## ScAl3 in Pm-3m, bound Cl–vacancy pair, with the vacancy on the Al site,
RPBE on rescaled r2SCAN geometries results
remark: not checked against measurements
log10 of the vacancy concentration per host atom required to trap 50% of the Cl at 100 °C: -44.1
log10 of the vacancy concentration per host atom required to trap 50% of the Cl at 400 °C: -24.8
log10 of the vacancy concentration per host atom required to trap 50% of the Cl at 800 °C: -15.8

## reaction C6H6* → CHCHCHCHCHCH* on W(110)
harmonic transition-state theory on RPBE//rev-vdW-DF2 results
log10 of the forward rate constant in s⁻¹ at 200 °C: 2.7
log10 of the forward rate constant in s⁻¹ at 300 °C: 4.4
log10 of the forward rate constant in s⁻¹ at 400 °C: 5.7
log10 kr (s⁻¹) for the reverse reaction at 300 °C: 0.6
log10 of the reaction probability per gas-surface collision at 300 °C: -3.6

## m-HfO2, Mg incorporated on the Hf sublattice (Mg_Hf), in the q = 0 charge state
r²SCAN results
remark: such values missed their lab check
initial-state contribution to the O 1s XPS binding-energy shift from the pristine crystal, averaged over 2 atoms 2.0 Å from the defect centre: -0.48 eV
initial-state O 1s BE shift vs. pristine bulk (one atom at 2.1 Å from the defect center, lower-valued of 2 distinct environments there): -0.32 eV
initial-state O 1s core-level shift (CLS, binding-energy scale) from pristine bulk for one atom in the shell 2.1 Å from the defect center, higher in value of the shell's 2 site classes: 1.99 eV
O 1s EB(defective) − EB(pristine), initial state only, single atom, 3rd highest value of 3 kinds of site at 2.3 Å from the defect centre: -0.41 eV
O 1s BE(defective) − BE(pristine), initial state only, single atom, 2nd highest value of 3 kinds of site at 2.3 Å from the defect centre: -0.18 eV
initial-state O 1s ΔBE referenced to the defect-free host (1 atom, distance to defect center 2.3 Å, algebraic maximum over 3 nonequivalent sites at that distance): 2.36 eV

## gas-phase ion-pair formation e⁻ + Se(vinyl)2 → Se(vinyl)⁻ + C2H3⁺ + e⁻
B2GP-PLYP-D3(BJ)//ωB97X-D3(BJ) results
remark: not checked against measurements
thermochemical threshold Eth(0 K): 9.57 eV

## intermediate 1 in the scission of the Si-Ge bond of SiGe (cluster model SiH(GeH3)F-GeH3) by HF in an aqueous medium, 3 further explicit waters, etchant at 1 mol/L, associative path; at this point: adduct
B3LYP-D4/C-PCM results
Si–Ge distance to the leaving group: 2.399 Å

## amorphous Ga-Zn oxide (Ga:Zn = 5:1), O atom (neighbours Ga at 1.88 Å (which has 4 O), Ga at 1.92 Å (5 O), Zn at 1.93 Å (5 O); 2.4 Å from the defect) at interstitial H (charge -1; as H on metal; nearest metals Ga at 1.7 Å, Ga at 2.0 Å, Ga at 2.5 Å, Zn at 2.9 Å and Ga at 3.1 Å)
HSE06 on r2SCAN geometries results
remark: such values missed their lab check; a learned potential made the glass; usually not the lowest form at this charge
C_Q(¹⁷O): 4.93 MHz
η (EFG): 0.05

## a-In–Ga–Zn–O with cation ratio In:Ga:Zn = 1:3:2, O atom (bonded to 1 In, 1 Ga and 1 Zn; 3.08 Å from the defect) at an O vacancy (charge 0; the missing O was bonded to 2 In, 1 Ga and 1 Zn; nearest metals In at 1.4 Å, Ga at 1.6 Å, In at 2.5 Å, Zn at 2.6 Å and Ga at 3.7 Å)
LAK on r2SCAN geometries results
remark: such values missed their lab check; a learned potential made the glass
C_Q(¹⁷O): 4.09 MHz

## a-In–Ga–Zn–O with cation ratio In:Ga:Zn = 2:1:2, In atom (neighbours O at 2.05, 2.13, 2.17, 2.17 and 2.33 Å; nearest metal Ga at 2.99 Å; 4.63 Å from the defect) at an O vacancy holding one H (charge 0; as H on metal; the missing O was bonded to 3 In and 1 Ga; nearest metals Ga at 1.8 Å, In at 2.4 Å, In at 2.5 Å, In at 2.6 Å and Ga at 3.4 Å)
HSE06 on r2SCAN geometries results
remark: not checked against measurements; a learned potential made the glass; it may ionize in a larger cell; this method's Ga and In couplings were 30 to 70% too small in two measured radicals; the isotropic part lacks core polarization; this form is never the stable one in HSE06
¹¹⁵In Fermi contact hyperfine coupling: 165 MHz
smallest-magnitude principal value of the ¹¹⁵In hyperfine tensor: 164 MHz
¹¹⁵In HFCC (intermediate-magnitude principal component): 165 MHz
largest-magnitude principal value of the ¹¹⁵In hyperfine tensor: 167 MHz

## β-Si3N4(0001) with 6.0 NH2 and 6.0 NH per nm², band of the antisymmetric Mo-C stretch of C bonded to Mo and O (mixed with the skeletal bend at C bonded to Mo and O; 2 modes per cell) at the reacting site after the step Mo(CO)6 → Mo(CO)5* + CO, 1.5 nm² cell
PBEsol results
remark: such values missed their lab check in r2SCAN+rVV10; the product may have lower forms
harmonic freq. (intensity-weighted avg.): 421 cm^-1

## reaction Ti(N(CH3)2)3Cp(g) + 2 SiHCl3(g) + 3 H2(g) → TiSi2(s) + 3 CH3NCH2(g) + 5/2 C2H4(g) + 6 HCl(g)
optB88-vdW//rev-vdW-DF2 results
remark: this method missed its lab check, putting depositions too far uphill
electronic reaction energy ΔEr: 9.19 eV
reaction free energy at 200 °C with each gas at 1 bar: 4.75 eV
reaction free energy at 300 °C with each gas at 1 bar: 3.87 eV
reaction free energy at 400 °C with each gas at 1 bar: 3.00 eV

## Heusler GaCu2Sc, crystal structure from r2SCAN
r2SCAN + SOC results
⟨vF⟩: 6.88 ×10⁵ m/s

## SiF2I2(ads) on Mo3Si(110) with Si termination
rev-vdW-DF2 results
remark: this method missed its lab check; some starts fell apart, so it may be short-lived
energy of adsorption (negative = exothermic): -1.70 eV
formation energy ΔEf with respect to gaseous HF, SiH4, HI and H2: -5.46 eV